First-principles data

[GGA-PBEsol] Si(110) slab with a single H atom adsorbed on every top-layer atom, band of the antisymmetric Si-C stretch of CH3 bonded to Si (mixed with the rock of CH3 bonded to Si; one mode per cell) at the reacting site after the step Si-H* + SiMe3(NMe2) → Si-SiMe3* + HNMe2, 1.3 nm² per periodic cell (remark: not checked against measurements; the product may have lower forms): IR intensity per cell with the field normal to the surface = 0.0 km/mol
[r2SCAN+rVV10] amorphous SiO2 with 4.1 OH per nm², band of the antisymmetric deformation of CH3 bonded to N (4 modes per cell) at the reacting site before the step O-H* + O-SiMe2(NMe2)* → (O)2SiMe2* + HNMe2 (earlier: SiMe2(NMe2)2 binds at O-H and loses NMe2 as HNMe2), 1.5 nm² cell (remark: not checked against measurements; one small patch, and a learned potential made the glass): IR intensity per cell with the field normal to the surface = 7.3 km/mol